DFT results

formula, symmetry, case, method, remark, result
free pair of neutral calcium and nickel atoms, -, "zero of energy at infinitely separated atoms, lowest electronic state obtained", scalar-relativistic PBE0, not checked against measurements, pair interaction energy at an interatomic distance of 0.2 Å 10456.4 eV; pair interaction energy at an interatomic distance of 0.25 Å 6430.2 eV; pair interaction energy at an interatomic distance of 0.3 Å 4122.4 eV; pair interaction energy at an interatomic distance of 0.35 Å 2769.7 eV; pair interaction energy at an interatomic distance of 0.4 Å 1949.2 eV; pair interaction energy at an interatomic distance of 0.45 Å 1423.3 eV
InSb, -, "arsenic substitutional on indium (As_In), under the most favourable growth conditions for the dopant, Δμ_As = -0.32 eV and Δμ_In = -0.41 eV relative to the elemental phases", r2SCAN+rVV10 with HSE06 band edges, an unsure finite-size correction; not checked against measurements, formation energy at the VBM for charge state 0 1.60 eV; formation energy at the VBM for charge state -1 2.78 eV
α-Al2O3, No. 167, "gallium substitutional on aluminum (Ga_Al), charge state 0", DFT-r2SCAN, "such values missed their lab check, which had only other elements", "defect-induced change in the 2p binding energy of one aluminum atom 2.7 Å from the center of the defect (initial-state model, relative to the perfect crystal) -0.01 eV; initial-state Al 2p core-level shift (CLS) in binding energy vs. pristine bulk, mean over 3 atoms 2.8 Å from the defect centre 0.02 eV; initial-state Al 2p core-level shift (CLS) in binding energy vs. pristine bulk, mean over 2 atoms 3.2 Å from the defect centre -0.01 eV; defect-induced change in the 2p binding energy of one aluminum atom 3.5 Å from the center of the defect (initial-state model, relative to the perfect crystal) -0.03 eV"
SiHF2/Mo(110), -, -, optB88-vdW//rev-vdW-DF2, the same calculation in rev-vdW-DF2 missed its lab check, "formation energy referenced to gas-phase HF, SiH4 and H2 -4.13 eV"
wurtzite Al0.67Sc0.33N with Lu on 4.17% of the cation sites, -, "stress-free, one quasi-random Al30Sc16Lu2N48 cell", r2SCAN+rVV10, -, ECN(N) 3.8; average bond length of N 1.956 Å
asymmetric 44.4° grain boundary (1 -11 5)/(-1 -1 1) (Σ21) in fluorite NiSi2, -, -, PBEsol + Landauer transport, the same calculation in r2SCAN missed its lab check on pure metals' clean boundaries; may not be converged, specific resistance (resistance × area) 3.42 fΩ m²; mean reflection coefficient for electrons arriving from the (1 -11 5) grain 65.6 %; mean reflection coefficient for electrons arriving from the (-1 -1 1) grain 68.1 %; Landauer conductance per unit cross-sectional area 0.1953 ×10¹⁵ S/m²
non-crystalline SiBCN with 8 atom % H (represented by Si28B24N54C8H10), -, "reaction Si-N + NH3 → Si-NH2 + H-N of one molecule with one Si-N bond, attack at the Si of one SiN4 unit, on a typical 1.74 Å bond whose leaving N is linked to 1 B and 2 Si at 116° and 121° to it", r2SCAN+rVV10, the glass is a bond-switching model; other bonds change too; this glass's gap and easiest reactions may be those of defects, zero-point shift in the energy of the molecular precursor state at the bond (free gas and empty glass as reference) 0.18 eV
GaAs, No. 216, "ordered alloy with Mg substituting for 1 of 8 Ga atoms, neutral Ga7MgAs8 supercell, space group F-43m, uniaxial tension along [111], all other stress components relaxed", RPBE, -, Cauchy stress at 1% tensile strain 0.80 GPa; Cauchy stress at 2.5% tensile strain 1.99 GPa; Cauchy stress at 5% tensile strain 3.93 GPa; Cauchy stress at 7.5% tensile strain 5.74 GPa; Cauchy stress at 10% tensile strain 7.24 GPa; Cauchy stress at 12.5% tensile strain 8.25 GPa
(110)-oriented silicon in which every top surface atom carries one H atom, -, "etch step (*Si)(*SiH)2SiF + HF(g) + NH3(g) → (*Si)(*SiH)SiF2 + *SiH2 + NH3(g) (HF breaking the Si-Si chain bond, with NH3 as the proton's relay), cell area 1.25 nm²", transition-state theory on HSE06-D3(BJ)//r2SCAN+rVV10, r2SCAN+rVV10 missed its lab check on barriers, log10 of the rate constant in s⁻¹ for reaction from the adsorbed state at 25 °C -11.7; log10 of the rate constant in s⁻¹ for reaction from the adsorbed state at 250 °C -1.7; log10 of the rate constant in s⁻¹ for reaction from the adsorbed state at 600 °C 3.7
the reactant complex of the gas-phase protolysis Ir(C2H4)2Cp + HI → Ir(C2H4)2I + CpH, -, singlet, r2SCAN-D4//ωB97X-D3(BJ), not checked against measurements, H − H(separated reactants) at 298 K -31.1 kJ/mol
4H-SiC (P63mc) with As on 2.78% of the C sites (1.3×10²¹ cm⁻³), -, "periodic array of neutral dopants, site beside 4 Si (hexagonal), at the undoped r2SCAN lattice, site symmetry 3m, no spin-orbit coupling", TASK on r2SCAN geometries, "not checked against measurements; another form is close in energy, and other methods may prefer it", "electron–dopant coupling strength (RMS matrix element × cell volume, Δk = 0.79 Å⁻¹, 0.40 eV from the CB edge) 82 eV Å³"
O interstitial in an amorphous In-Zn mixed oxide (In:Zn = 1:2 by moles of metal), -, "at a site where it rests at charge 0 as a peroxide ion, with O bonded to Zn at 1.95 Å, Zn at 2.30 Å, In at 2.31 Å, and O bonded to Zn at 1.93 Å, Zn at 2.11 Å, Zn at 2.41 Å", DFT-HSE06, "a learned potential made the glass; not checked against measurements, and a related check on crystals missed; a single hole may be bound too weakly; one site in one model", effective correlation energy U_eff -0.55 eV
wurtzite AlN, P63mc, "Tc on Al's site, charge 0, atom: N with 4 Al at 1.91 to 1.95 Å, 2.6 Å from the defect", PBEsol ΔSCF on r2SCAN geometries, such values missed their lab check, N 1s XPS chemical shift relative to the defect-free host 0.35 eV
CoSi, No. 198, boron interstitial (B_i), r2SCAN + defect scattering theory, "not checked against measurements; only the initial slope, as a whole at.% may add far less; may not be converged with the cell's size", "residual resistivity increase per at.% of defects, dilute limit 738 μΩ cm per at.%"
clean TiN(100) surface, -, "Co atom (bonded to 4 C, and to N and Ti of the surface) of intact adsorbed CoCp(CO)2, surface concentration Γ = 0.86 nm⁻²", PBEsol ΔSCF on r2SCAN+rVV10 geometries, "not checked against measurements; partly dissociated, with a bond stretched by over 18%; less sure for a transition metal in a compound", "core-level Co 2p3/2 binding-energy shift (relative to Co bonded to 7 C in gaseous CoCp(CO)2, after adding the adsorbate-free surface's work function) -4.17 eV"
(110)Si/SiO2 structure, -, O atom (bonded to 2 Si at 1.59 to 1.72 Å with an angle of 131°; 2.3 Å from the defect's centre; 1.2 Å into the amorphous SiO2 from the interface) at interstitial H (charge -1; 0.1 Å into the Si from the interface) in a stack, HSE06 ΔSCF, atoms' shifts narrowly missed their lab check; one small model of the interface, ΔE_B(O 1s) referenced to the average line position inside the a-SiO2 layer without the defect -2.31 eV
short-circuited CoAl(110)/wurtzite GaN(0001)/CoAl(110) capacitor, -, "monodomain ferroelectric 8 cation layers thick, CsCl-type CoAl constrained to its in-plane lattice, abrupt interfaces", r2SCAN+rVV10, not checked against measurements, principal strain ε_min of the electrode constrained to the film lattice (negative if compressive) -2.2 %; higher principal epitaxial strain of the electrode on the film (tensile positive) -0.2 %
rutile TiO2, -, "sodium substitutional on titanium (Na_Ti), using elemental reference phases for the atomic chemical potentials", rev-vdW-DF2 with HSE06 band edges, not checked against measurements, formation energy with the Fermi level at midgap 6.37 eV; lowest-formation-energy charge state at midgap -3 e
a 5-atom Ir cluster on α-cristobalite SiO2(101) with 4.9 single silanols per nm², -, "lowest form found, unreacted with the surface", rev-vdW-DF2, the same calculation in r2SCAN+rVV10 missed its lab check; may include a change of the surface itself; rests on an intact structure that is metastable against reacting with the surface; the flat form isn't level, "energy per atom to break the cluster up completely into isolated adatoms on the surface 2.78 eV; energy to remove one atom from the cluster as an isolated adatom 3.20 eV; energy per atom relative to the bulk metal 3.41 eV; per-atom atomization energy of the supported cluster, to free atoms and the bare surface 4.30 eV; energy required to break up into separate 3- and 2-atom clusters on the surface 4.27 eV"
wurtzite Al0.75Sc0.25N with 8.33% La on the cation sublattice, -, "(0001) layer biaxially strained by +2%, one Al32Sc12La4N48 quasirandom cell, no configurational averaging", DFT-r2SCAN, not checked against measurements, piezoelectrically stiffened longitudinal sound velocity along the c axis 8.22 km/s
a shorted capacitor of wurtzite AlN (0001) between Al(111) electrodes, -, "8 cation planes thick, fcc Al strained to fit the film, abrupt single-domain model", r2SCAN+rVV10, not checked against measurements; an electrode reconstructed, ratio of the out-of-plane polarization in the middle of the film to that of the bulk 100 %
GaN, -, "platinum substitutional on gallium (Pt_Ga), total spin moment of 2 μB in the +1 charge state and 3 μB in the 0 charge state", DFT-r2SCAN, such energies were too low in their lab check, "vertical photoluminescence energy for electron capture at charge +1 1.21 eV; vertical photoionization energy for electron emission from charge state 0 2.18 eV; vertical PL energy, valence band hole captured by the defect at q = 0 0.18 eV; vertical photoionization energy for hole emission from charge state +1 1.15 eV"
H interstitial in an amorphous In-Ga mixed oxide (In:Ga = 1:1 by moles of metal), -, "charge: -1, H–In bonds: 1.80 Å and 2.02 Å, nearest O to H: 2.62 Å", DFT-r2SCAN, a learned potential made the glass; this method's wavenumbers just missed their lab check, frequency of the highest harmonic H mode 1678 cm⁻¹; H Bader charge -0.44 e
free pair of neutral magnesium and manganese atoms, -, "zero of energy at infinitely separated atoms, lowest electronic state obtained", scalar-relativistic MP2, not checked against measurements, pair interaction energy at an interatomic distance of 0.15 Å 10315.1 eV; pair interaction energy at an interatomic distance of 0.2 Å 5877.6 eV; pair interaction energy at an interatomic distance of 0.25 Å 3707.8 eV; pair interaction energy at an interatomic distance of 0.3 Å 2522.2 eV; pair interaction energy at an interatomic distance of 0.35 Å 1713.0 eV; pair interaction energy at an interatomic distance of 0.4 Å 1184.3 eV
free pair of neutral cobalt and selenium atoms, -, lowest-lying electronic state obtained, scalar-relativistic r2SCAN, -, energy separation of the two lowest-lying electronic configurations found at an internuclear distance of 1 Å 0.20 eV; energy separation of the two lowest-lying electronic configurations found at an internuclear distance of 1.1 Å 0.98 eV; energy separation of the two lowest-lying electronic configurations found at an internuclear distance of 1.2 Å 0.18 eV; energy separation of the two lowest-lying electronic configurations found at an internuclear distance of 1.3 Å 0.09 eV; energy separation of the two lowest-lying electronic configurations found at an internuclear distance of 1.4 Å 0.31 eV; energy separation of the two lowest-lying electronic configurations found at an internuclear distance of 1.5 Å 0.62 eV
ordered Hf0.5Zr0.5O2, No. 7, "lanthanum substitutional on hafnium (La_Hf), polar orthorhombic phase, Hf and Zr in alternate (001) planes, charge +1, spin 1, about C1 symmetry, nucleus: Zr with 7 O at 2.03 to 2.28 Å, 7.62 Å from the atom with the most spin", PBEsol on HSE06 geometries, "a lower, rearranged state exists; the defect's images may have set the spin's place; the isotropic part lacks core polarization", ⁹¹Zr anisotropic hyperfine coupling constant b (A∥ = a + 2b) -2.95 MHz
Si–N bond cleavage in the silicon nitride cluster model Si(NHSiH3)2F-NHSiH3 by HF with acetic acid in aqueous solution, -, "microsolvated by 3 additional H2O, c(preassociated etchant) = 1 mol/L, associative path", ωB97M-V/SMD//B3LYP-D4, this method missed its lab check, "electronic energy of the entrance-channel complex relative to the separated-reactant asymptote -34.1 kJ/mol; electronic energy change from the separated reactants to the first transition state (forming the Si-F bond) -22.4 kJ/mol; electronic energy ΔE of the first intermediate (an adduct) with the separated reactants as zero -56.7 kJ/mol; electronic energy of the second saddle point (H transfer) relative to the separated-reactant asymptote -56.3 kJ/mol; E_el(INT2, adduct) − E_el(separated reactants) -90.6 kJ/mol; electronic energy of INT3 (adduct) relative to the separated reactants -92.1 kJ/mol"
B4 OZn, -, "potassium on the zinc site, energetically preferred configuration in each charge state", HSEsol, not checked against measurements, trap level E_t − E_v (1-/0) 0.28 eV; rate of change with pressure of E_T − E_V for the (0/-1) level -11 meV/GPa; pressure derivative of the (0/-1) level depth below the conduction-band minimum 26 meV/GPa
RhSi, No. 62, "freestanding nanowire (growth direction [001], diameter 0.62 nm), 14 atoms per unit cell, composition Rh7Si7, T = 300 K, transport along the wire axis", DFT-r2SCAN, not checked against measurements, "Sharvin conductance 1.03 G₀; conductance per unit cross-section in the ballistic limit 0.265 ×10¹⁵ S/m²; ballistic conductance per unit area relative to bulk 1.11; relative conductivity σ/σ_bulk (constant-τ approximation, same τ for both) 1.67"
antiparallel bilayer of boron phosphide on WS2 in AbA Ba stacking, -, "stacking sequence read from the bottom up, capital letters denote anions, lattice-matched by strain", r2SCAN+rVV10, not checked against measurements, interlayer spacing d (between the facing atomic planes) 3.558 Å; electrostatic potential of the top vacuum region relative to the bottom one 68.3 mV; rigid-layer shear mode frequency 10.9 cm⁻¹; layer-breathing mode (LBM) frequency for rigid layers 50.7 cm⁻¹; sheet density of electrons donated by the lower layer to the upper layer -3.85 ×10¹² cm⁻²
amorphous InGaZnO4 (a-InGaZnO4), -, "O atom (bonded to 1 In, 1 Ga and 1 Zn; 3.97 Å from the defect) at interstitial H (charge -1; as H on metal; nearest metals In at 1.8 Å, In at 2.0 Å, Ga at 2.7 Å, Zn at 2.7 Å and Zn at 3.0 Å)", LAK on r2SCAN geometries, such values missed their lab check; a learned potential made the glass; usually not the lowest form at this charge; includes a lasting rearrangement of the glass, C_Q(¹⁷O) 3.89 MHz
single Cu adatom on the Ru_0.75Mo_0.25 top layer of Ru(0001), -, -, DFT-PBEsol, the same calculation in r2SCAN+rVV10 missed its lab check on metal adatoms; the added element's arrangement is assumed, E_b of the adatom relative to the free atom (negative = bound) -3.731 eV